Simulation summary

PBEsol run on TiNb2Ru4Al (#166), (0001) biaxial strain, ε = -1% finished: calculated band gap = 0.00 eV
WC run on Mo4AuGeC2 (#187) finished: density of states within about 0.2 eV of the Fermi level = 0.574 states/eV per atom